Compound, Symmetry, Functional, Mass density [g cm⁻³], Mean nearest-neighbor separation [Å], Unit cell dimension a [Å], Cell parameter along the c axis [Å], Average distance from the Rb site to its 6 nearest neighbors [Å]
InRbO₂, "R3̄m, no. 166", r²SCAN, 6.217, 2.384, 3.346, 19.20, 2.838